First-principles data

Calculations on Ta4Se7S (Cm) with PET-MAD-S 1.6 (machine-learned potential) (remark: doubtful: it includes the strain energy of another functional's geometry) yield an E_mix (ref. TaS2 and TaSe2, both R-3m) of 2.706 meV per atom.